DFT results

Calculations on the transfer of the cyclo[CCHCHCHCHCH] ligand from Ru(cyclo[CCHCHCHCHCH])(chd)* to the Ru(10-11) surface, leaving Ru(chd)* (chd: 1,3-cyclohexadiene) with rev-vdW-DF2 yield a ruthenium-carbon distance in the activated complex (bond being broken) of 2.44 Å, a magnitude of the imaginary frequency at the transition state in the rigid-slab approximation of 30 cm-1, a net atomic Bader charges summed over the adsorbate in the transition state of -0.57 e and a zero-point vibrational energy correction to the forward reaction barrier of -0.03 eV. With rev-vdW-DF2, we obtain for Ru–ligand bond scission in Ru(CH3C(CH2)C(CH2)CH2)* forming Ru* and CH3C(CH2)C(CH2)CH2* on RuAl(100) with Al termination (remark: DFT didn't follow the whole path) a ruthenium-carbon distance in the activated complex (bond being broken) of 2.08 Å, a magnitude of the imaginary frequency at the transition state in the rigid-slab approximation of 55 cm-1, a net atomic Bader charges summed over the adsorbate in the transition state of -1.96 e and a zero-point vibrational energy correction to the forward reaction barrier of -0.02 eV.